First-principles data

a-InGaZnO$_{4}$ (6.9 OH/nm²), band of the C-C stretch of CH3 bonded to C (mixed with the rock of CH3 bonded to C; the higher in wavenumber of 2 such; one mode per cell) at the reacting site after the step O-AlMe(OiPr)* + H2O → O-Al(OH)(OiPr)* + CH4 (earlier: AlMe2(OiPr) monomer binds at O-H and loses Me as CH4), cell area 1.2 nm²; PBEsol (remark: one small patch, and a learned potential made the glass; the product may have lower forms); mean length of the stretching bonds 1.514 Å
aminated monoclinic HfO2(001), with 3.8 bridging NH2 and 3.8 bridging OH per nm², band of the symmetric N-H stretch of NH2 bonded to two Hf (2 modes per cell) at the reacting site before the step N-H* + MoO2Cl2 → N-MoO2Cl* + HCl, 1.1 nm² cell; PBEsol; mean length of the stretching bonds 1.024 Å
bare Ir(111) surface, band of the antisymmetric Si-C stretch of CH3 bonded to Si (mixed with the rock of CH3 bonded to Si; one mode per cell) at the reacting site after the step SiMe3* → SiMe2* + Me* (earlier: SiMe3(NMe2) dissociates at its bond to NMe2), cell area 1.0 nm²; rev-vdW-DF2 (remark: the product may have lower forms); mean length of the stretching bonds 1.896 Å
(101)-oriented alpha-cristobalite SiO$_{2}$ with 4.9 Q3 Si-OH surface sites per nm², band of the O-H stretch of OH bonded to Si (one mode per cell) at the reacting site after the step O-HfCl3* + tBuOH → O-HfCl2(OtBu)* + HCl (earlier: HfCl4 binds at O-H and loses Cl as HCl), cell area 1.6 nm²; PBEsol (remark: the product may have lower forms); mean length of the stretching bonds 0.977 Å
(0001) face of beta-Si$_{3}$N$_{4}$ carrying 6.0 NH$_{2}$ sites and 6.0 NH sites per nm², band of the symmetric Si-O stretch of O bonded to C and Si (mixed with the motion of the slab's own bonds; the lower in wavenumber of 2 such; one mode per cell) at the reacting site after the step N-H* + Si(nPr)(OMe)3 → N-Si(nPr)(OMe)2* + MeOH, cell area 1.5 nm²; rev-vdW-DF2 (remark: the product may have lower forms); mean length of the stretching bonds 1.668 Å
hydroxylated α-Al$_{2}$O$_{3}$(0001) slab bearing 15.3 bridging OH per square nanometer of surface, band of the O-H stretch of hydrogen-bonded OH bonded to two Al (the lower in wavenumber of 2 such; one mode per cell) at the reacting site after the step O-H* + MoOCl4 → O-MoOCl3* + HCl, cell area 1.4 nm²; rev-vdW-DF2 (remark: the product may have lower forms); mean length of the stretching bonds 0.984 Å
bare Ru(0001) surface, band of the C-C stretch of CH3 bonded to C (2 modes per cell) at the reacting site after the step ZnEt* → Zn* + Et* (earlier: ZnEt2 dissociates at its bond to Et), cell area 1.0 nm²; rev-vdW-DF2 (remark: the product may have lower forms); mean length of the stretching bonds 1.541 Å